Simulation summary

formula	space group	system	theory	remark	density of states within about 0.4 eV of the Fermi level [states/eV per atom]	spin polarisation near the Fermi level [%]	net spin moment of the cell [μB]	largest spin moment on one atom [μB]
FePd2Ni5	No. 139	neutral palladium-site vacancy (V(Pd)), simulation box of 32 atoms	hybrid DFT (HSE06)	doubtful: the run may have ended in a false, metastable or unconverged electronic or spin state	0.308	-29.06	32.32	3.493